Simulation summary

Crystal	Symmetry	Case	Theory	Remark	Result
cristobalite-like GeSe2	No. 122	Ti_i center	HSE	a lower state may be missing; a further charge may be stable; this method missed its lab check	lowest thermodynamically stable charge state -3 e
(La, Sc) co-doped Ruddlesden-Popper Sr5Ti4O13 (1 La on Sr sites and 1 Sc on Ti sites per 2 formula units)	-	lowest-energy configuration located, stress-free cell, space-group symmetry P1, ideal RP axes chosen with a ≤ b	r²SCAN+rVV10	not checked against measurements; the cell is polar, so this may be a frozen ferroelectric's response; includes local shifts around the defects	polarization estimated from nominal ionic charges 3.3 μC/cm2
attack of HF(aq) that breaks the Si–N bond of Si(NH2)2(OH)-NHSiH3 (a cluster representing silicon nitride)	-	etchant at 1 mol/L, no additional explicit waters, associative path	ωB97M-V/C-PCM//B3LYP-D4	this method missed its lab check; the change with temperature is unreliable; probably overstates the barrier, as another protonated group would leave first; ωB97M-V's Si-N barriers are far below those from measured etch rates	log10 of the Eyring rate constant per bond (s⁻¹) at 80 °C and 1 M etchant -5.4
gaseous PMe2(NEt2)	-	name: (diethylamino)dimethylphosphine	binary-encounter-Bethe (BEB) theory on Hartree-Fock orbitals with an ωB97M-V threshold	not checked against measurements	electron-impact TICS at 8 eV 0.00560 Å²